| compound | space group | functional | remark | formation energy from the elements [eV per atom] | observed |
|---|---|---|---|---|---|
| GeNb<sub>2</sub>GaSb<sub>2</sub> | #115 | DFT (PBEsol) | - | -0.41 | - |
| Mg<sub>2</sub>InN | #166 | HSE06 hybrid DFT | - | -0.47 | - |
| Sn₆SSeTe₄ | P3m1 | r2SCAN+rVV10 | - | -0.33 | - |
| HfTiWC<sub>2</sub> | #160 | HSE06 hybrid DFT | - | -0.70 | - |
| MgYScHfO<sub>6</sub> | #146 | r2SCAN meta-GGA | - | -3.61 | - |
| LaPdGa2Si | Imm2 | WC | doubtful: it includes the strain energy of another functional's geometry | -0.76 | - |
| Sn<sub>7</sub>STe<sub>6</sub> | #166 | r2SCAN meta-GGA | - | -0.27 | - |
| ordered YSb<sub>0.2</sub>As<sub>0.8</sub> | #71 | MS-PBEl | - | -1.54 | - |
| YRhPtPd | #47 | mBEEF | - | -0.80 | - |
| Cu<sub>2</sub>SiS<sub>3</sub> | #44 | optB88-vdW | - | -0.56 | - |
| HgZn<sub>5</sub>S<sub>4</sub>Te<sub>2</sub> | #8 | PBEsol+D3 | doubtful: it includes the strain energy of another functional's geometry | -0.45 | - |
| Cu2AuAg6Sn3 | C2/m | PET-OMAD-S (machine-learned potential) | - | 0.00 | - |
| LuSbS<sub>4</sub> | #15 | r2SCAN meta-GGA | - | -0.95 | - |
| Hg<sub>2</sub>ZnTe<sub>3</sub> | #44 | r2SCAN+SOC | doubtful: it includes the strain energy of another functional's geometry | -0.33 | - |
| Ta<sub>10</sub>VCr | #12 | HSE06 hybrid DFT | - | 0.11 | - |
| Fr<sub>2</sub>KLuI<sub>6</sub> | #225 | r2SCAN meta-GGA | - | -1.82 | - |
| Ta<sub>2</sub>WTi<sub>3</sub> | #38 | rVV10 | doubtful: it includes the strain energy of another functional's geometry | 0.05 | - |
| ordered Mg<sub>0.25</sub>Cd<sub>0.25</sub>Zn<sub>0.5</sub>Te<sub>0.75</sub>Se<sub>0.25</sub> | #8 | PET-OMAD-S (machine-learned potential) | - | -0.55 | - |
| Hf<sub>4</sub>CN<sub>3</sub> | #47 | DFT (PBEsol) | - | -1.78 | - |
| γ′-NbCo<sub>3</sub> | - | RPA@r2SCAN | - | -0.07 | NbCo3 (phase not stated): formation enthalpy = -14.1 kcal/mol (298 K) |
| HfSSe | P-3m1 | LDA+SOC | doubtful: it includes the strain energy of another functional's geometry | -1.49 | - |
| V2Pd | P4/nmm | HSE06 hybrid DFT | - | -0.26 | - |
| BiSAt | P21/m | HSE06 hybrid DFT | - | -0.56 | - |
| RaSrBr<sub>4</sub> | #166 | r2SCAN meta-GGA | - | -2.57 | - |
| VN2F4 | P-1 | RPA@r2SCAN | doubtful: it includes the strain energy of another functional's geometry | -1.99 | - |
| sodium aluminium hydride | #63 | RPA@r2SCAN | - | -0.23 | NaAlH4 (I41/a): formation enthalpy = -27 kcal/mol, or -0.195 eV/atom (298 K) |
| SrZrPd<sub>2</sub> | #123 | DFT (PBEsol) | - | -0.59 | - |
| ordered AlP<sub>0.5</sub>As<sub>0.25</sub>Sb<sub>0.25</sub> | #111 | DFT (PBEsol) | - | -0.37 | - |
| YRuSi | #129 | DFT (PBEsol) | - | -0.86 | - |
| V2Ni2PtPd | Pmm2 | SevenNet-0 (machine-learned potential) | - | -0.34 | - |
| Ni<sub>2</sub>In<sub>2</sub>SnSb | #115 | r2SCAN meta-GGA | - | -0.17 | - |
| LiYPtSi | #216 | vdW-DF-cx | - | -0.85 | - |